DFT results

rev-vdW-DF2 run on α-cristobalite SiO2(101) with 4.9 single silanols per nm², band of the Si-O stretch of OH bonded to Si (mixed with the motion of the slab's own bonds; the lower in wavenumber of 2 such; one mode per cell) at the reacting site before the step O-HfCl3* + N2H4 → O-HfCl2(NHNH2)* + HCl (earlier: HfCl4 binds at O-H and loses Cl as HCl), 1.6 nm² cell (remark: such values missed their lab check in r2SCAN+rVV10) finished: harmonic frequency = 903 cm⁻¹